First-principles data

crystal	space group	system	method	remark	zirconium-91 principal hyperfine coupling (smallest in magnitude) [MHz]	A(⁹¹Zr) principal value (middle in magnitude) [MHz]	largest-magnitude principal value of the ⁹¹Zr hyperfine tensor [MHz]
monoclinic ZrO2	P21/c	F on O's site next to Y on Zr's site, charge -1, spin 1/2, on the O site with 3 Zr at a mean 2.09 Å, about C1 symmetry, nucleus: Zr with 7 O at 2.08 to 2.26 Å, 3.24 Å from the atom with the most spin	HSE06 hybrid DFT	hardly checked against measurements for such a metal; much of the isotropic part may be the PAW potential's error; the isotropic part is numerically unsure by about 3 MHz; the orbital term is left out, and may be large; the isotropic part lacks core polarization	17.7	35.3	39.7